Calculated properties

compound  symmetry  system  method  remark  result
K2PbO2(001) surface  P-1  K termination above Pb  r2SCAN meta-GGA  -  E_CBM − E_SS (lowest unoccupied surface state) 0.51 eV; half the trace of the surface stress tensor (tensile positive) 0.3 N/m
alpha-Al2O3  R-3c  La on Al's site next to Y on Al's site  HSE06 hybrid DFT  some electrons of La_Al–Y_Al(-2) may be the host's own  total magnetisation (charge state -2) 0 μB
monoclinic Ga2O3  -  nearest-neighbor F_O–S_O pair  r2SCAN meta-GGA  the host may rearrange around F_O–S_O(+5); F_O–S_O(+5) may not be converged  metastable transition level (+5/+4) above E_v 0.42 eV
alpha-Gd2NCl3(110) surface  -  a half-occupied layer of Cl termination above Cl, pattern: 1 of 2 that end so  r2SCAN meta-GGA  -  specific surface energy 0.34 J/m²
Ca2(Se2O5)(SeO3)  P-1  Va_Ca defect, 2i site at (0.26, 0.54, 0.65), under the growth conditions most favorable for the defect  r2SCAN with HSE06 band edges  further charges may be stable  midgap formation energy 1.41 eV
BiAsS3(001) surface  Pnma  S termination above Bi  r2SCAN+rVV10  -  specific surface energy 0.30 J/m²
ZrP2S6  P42/m  O on S's site, site 8k at 0.21 0.31 0.18, in the growth that favours it most  r2SCAN with HSE06 band edges  -  midgap formation energy 0.41 eV
L12 ScPt3(111) surface  Pm-3m  ScPt3 termination above ScPt3  r2SCAN meta-GGA  -  out-of-plane displacement of outer scandium atoms (positive away from the slab centre) 0.01 angstrom; out-of-plane displacement of outer platinum atoms (positive away from the slab centre) -0.03 angstrom